ordered Ga₀.₇₅Al₀.₂₅P [P4̄3m, cubic], substitutional palladium on the aluminum site, an ordered alloy
functional: DD-RSH-CAM
distance between Pd and its nearest neighbor P in the -3 charge state: 2.32 Å
displacement of Pd from the lattice site in charge state -3: 0.01 Å

ordered Ga₀.₂₅Al₀.₇₅P [P4̄3m, cubic], substitutional palladium on the gallium site, an ordered alloy
functional: r2SCAN
remark: this charge state isn't settled
distance between Pd and its nearest neighbor P in the +1 charge state: 2.34 Å
displacement of Pd from the lattice site in charge state +1: 0.19 Å
distance between Pd and its nearest neighbor P in the 0 charge state: 2.39 Å
displacement of Pd from the lattice site in charge state 0: 0.01 Å
distance between Pd and its nearest neighbor P in the -1 charge state: 2.38 Å
displacement of Pd from the lattice site in charge state -1: 0.12 Å